Simulation summary

At the DFT (PBEsol) level, NaLiMn2S4 (Pmm2) (remark: not the ground state; doubtful) shows an average DOS within approximately ±0.4 eV of the Fermi level of 0.447 states/eV per atom and a spin polarization ratio near the Fermi energy of 5.53 %.

According to SevenNet-0 (machine-learned potential), the ordered Sc₀.₈Al₀.₂N (110) surface (I4/mmm) (6.6 Å film) has a surface energy of 1.02 J m-2.

At the DFT (PBE) level, the WGeSi (100) surface (I4mm) (8.1 Å film) shows a work function φ of 4.84 eV.

According to PET-MAD-S 1.6+D3(BJ) (machine-learned potential), ordered Na₀.₅Li₀.₅H (P4/mmm) has a volume of 10.6 Å³ per atom.

At the r2SCAN meta-GGA level, Ta₂NbCN₂ (P1) shows an average DOS within approximately ±0.4 eV of the Fermi level of 0.211 states/eV per atom.

At the DFT-LDA level, a neutral vacant Se site (site 3 of 6) in WZr₃S₂Se₆ (P3m1) (36-atom cell) shows an average DOS within approximately ±0.4 eV of the Fermi level of 0.373 states/eV per atom.

At the PBE+D3(BJ) level, neutral Ge on the Si site in ordered Ge₀.₅Si₀.₅O₂ (Cmmm) (48-atom cell, from the pure elements) (remark: doubtful: it includes the strain energy of another functional's geometry) shows a defect formation energy of 3.10 eV.

At the DFT (PBE) level, the LaIrP (110) surface (I4₁md) (7.3 Å film) (remark: doubtful: it includes the strain energy of another functional's geometry) shows a surface energy of 1.04 J m-2.

According to DFT (PBEsol), a neutral vacant Pb site in H₄Pb₂CuO₄Cl₂ (P4mm) (26-atom cell, from the pure elements) (remark: doubtful) has a defect formation energy of 3.88 eV.

According to r2SCAN meta-GGA, the (11-20) surface of InAl2P3 (P3m1) (4.0 Å film) has an electron affinity of 3.59 eV.

According to DFT (PBEsol), a neutral vacant Zr site in anatase-type ZrO₂ (30-atom cell, Zr-rich) has a defect formation energy of 17.93 eV.

According to DFT (PBE), Hf₂ZrSnTi₄O₁₆ (C2) (remark: doubtful) has an electron band mass of 2.07 m_e.

At the PBE+D3(BJ) level, Br at the Se position in 2H-WSe₂ (under +1% of biaxial strain in the (0001) plane, 6.25% Br) shows an a-axis length of 3.310 angstrom, a lattice parameter c of 12.74 angstrom, an average distance from the dopant site to its 3 nearest neighbors of 2.636 angstrom and a relative change in volume per atom of 0.079 %.

According to rev-vdW-DF2, a freestanding sheet of Sn₃PtSe₈ (C2/m) (1 layer) has an average nearest-neighbour interatomic distance of 2.609 angstrom, a vertical distance between the top and bottom atoms of 3.267 angstrom, an a-axis length of 6.587 angstrom and a b-axis length of 7.618 angstrom.

According to HSEsol, the (11-20) surface of SnSi5 (P3m1) (6.0 Å film, hydrogen-capped) has a calculated smallest direct gap of 2.069 eV.

According to vdW-DF2, the Mo₂Fe (001) surface (Fmmm) (19.3 Å film) (remark: doubtful: it includes the strain energy of another functional's geometry) has a surface energy of 2.43 J m-2.

At the DFT (PBEsol) level, the 4H-Ag (0001) surface (P6₃/mmc) (4.7 Å film) shows an average DOS within approximately ±0.2 eV of the Fermi level of 0.301 states/eV per atom.

According to DFT (PBE), the C38-type MnAlGe (100) surface (5.8 Å film) has a surface energy of 1.42 J m-2.

According to r2SCAN+D3(BJ), Hf substituting for Zr in a sheet of TiZrNTe2 (1 in 7) has an average DOS within approximately ±0.4 eV of the Fermi level of 0.412 states/eV per atom.

At the r2SCAN+rVV10 level, the (100) surface of GeSiN2O (P21) (4.8 Å film) shows an ionisation energy of 7.17 eV.

According to DFT (PBE), LaY₂LuO₆ (Cm) has an average bond length from La to its 7 closest atoms of 2.507 angstrom and an average bond length from Y to its 7 closest atoms of 2.424 angstrom.

At the DFT (PBEsol) level, the cubic SnTe (001) surface (19.2 Å film) (remark: doubtful: it includes the strain energy of another functional's geometry) shows a surface energy of 0.21 J m-2.

At the r2SCAN meta-GGA level, a neutral Cr vacancy in CrSBr (Pmmn) (36-atom cell) shows a total magnetic moment per cell of 30 Bohr magnetons and a maximum site-projected spin moment of 2.775 Bohr magnetons.

At the DFT (PBEsol) level, ordered AlSb₀.₅As₀.₂₅P₀.₂₅ (P-42m) shows a formation enthalpy of -0.27 eV atom⁻¹.

According to DFT (PBE), Ga at the Ni position (6-fold site) in spinel Ni₃S₄ (8.33% Ga) has an a-axis length of 9.520 angstrom, an average distance from the dopant site to its 6 nearest neighbors of 2.409 angstrom and a relative change in volume per atom of 2.012 %.

At the MACE-MPA-0 (machine-learned potential) level, TiSiO₄ (Cmmm) shows a volume of 9.3 Å³ per atom.

At the r2SCAN+D3(BJ) level, a freestanding sheet of ordered Hf₀.₂₅Zr₀.₅Ti₀.₂₅Se₂ (P2/m) (1 layer) shows a calculated smallest direct gap of 0.436 eV.

According to PW91, the InScNBi (11-20) surface (P3m1) (3.6 Å film) (remark: doubtful: the cells may differ in a second way, such as a distortion that only some of them made, so their differences needn't come from the stated change) has a work function φ of 3.83 eV.

According to HSE06@PBE, the (010) surface of SnSi2 (Imm2) (6.2 Å film, hydrogen-capped) has an electron affinity of 3.45 eV.

At the DFT (PBE) level, CsInI₂ (P-3m1) shows a directional harmonic mean hole mass ⟨1/m_h*⟩⁻¹ of 1.276 m_e, a VRH shear modulus G of 4.36 GPa, a modulus of elasticity (Hill average) of 11.53 GPa, a stiffness matrix element C11 of 14.34 GPa and a stiffness matrix element C12 of 8.78 GPa.

At the r2SCAN meta-GGA level, C substituting for N (next to 4 In and 2 Y) in YIn3N4 (Pm-3m) (1 in 16) (remark: doubtful) shows an average DOS within approximately ±0.4 eV of the Fermi level of 0.155 states/eV per atom.

According to r2SCAN meta-GGA, the Ru₃Pt (100) surface (Imm2) (8.1 Å film) has a work function φ of 4.77 eV.